DFT (r2SCAN) run on low quartz (SiO₂), Sn-F pair (Sn_Si–F_O), defect charge of +1 finished: net Bader charge of one oxygen atom located 3.5 Å from the centre of the defect = -1.56 e, net Bader charge of one oxygen atom located 3.7 Å from the centre of the defect = -1.61 e, mean Bader charge per atom for 2 O atoms lying 4.1 Å from the defect center = -1.61 e, net Bader charge of one oxygen atom located 4.2 Å from the centre of the defect = -1.61 e, net Bader charge of one silicon atom located 4.5 Å from the centre of the defect = 3.22 e, net Bader charge of one silicon atom located 4.6 Å from the centre of the defect = 3.22 e
r2SCAN on r2SCAN+rVV10 geometries run on hydroxylated (1̄11) face of monoclinic-phase HfO₂ bearing 2.3 terminal and 2.3 bridging OH groups per square nanometer, O atom (bonded to C, and to Hf of the surface) of intact adsorbed HCOOH, at a coverage of 0.76/nm² (remark: at best metastable, as a reacted form is lower) finished: initial-state Bader charge of O (no core hole) = -1.26 e, Q_Bader of O (final state, incl. core-hole charge) = -0.72 e, number of electrons gained by the adsorbate on core-hole formation from Bader analysis, which overestimates the charge transfer = 0.21
r2SCAN on r2SCAN+rVV10 geometries run on hydroxylated α-Al₂O₃(11̄02) surface with 4.1 terminal and 4.1 bridging OH groups per nm², surface O atom (bonded to H and 3 Al; donating an H bond to O; 1.3 Å below the surface's top heavy atom; one of 5 alike) finished: initial-state Bader charge of O (no core hole) = -1.54 e, Q_Bader of O (final state, incl. core-hole charge) = -0.95 e